Within r2SCAN, Na2YScO4 [I-4m2] is found to have a calculated bandgap of 4.35 eV.
AgI2 [R-3m] was studied in HSE06, where its calculated bandgap equals 1.06 eV.
Within an optimally tuned hybrid with spin-orbit coupling, cubic cesium perchlorate [F-43m] is found to have a calculated bandgap of 10.34 eV.
Within HSE06, TlAgSe [Pnma] is found to have a calculated bandgap of 1.15 eV.
Within HSE06, potassium chromite [I-42d] is found to have a calculated bandgap of 1.41 eV.
Within HSE06, CaSnF6 [Fm-3m] is found to have a calculated bandgap of 8.10 eV.
Within r2SCAN+rVV10, RbNbTeO6 [P312] is found to have a calculated bandgap of 2.63 eV.
Within HSE06, Ra2BiO3I [R-3] is found to have a calculated bandgap of 4.61 eV.
BaPN2I [C222_1] was studied in HSE06, where its calculated bandgap equals 2.87 eV.
Within HSE06, KLiLu2Te4 [R-3m] is found to have a calculated bandgap of 1.83 eV.
Within DD-r2SCANH with spin-orbit coupling, Ba2SbCl [Pnma] is found to have a calculated bandgap of 1.50 eV.
TlAgTe [Pnma] was studied in HSE06, where its calculated bandgap equals 1.12 eV.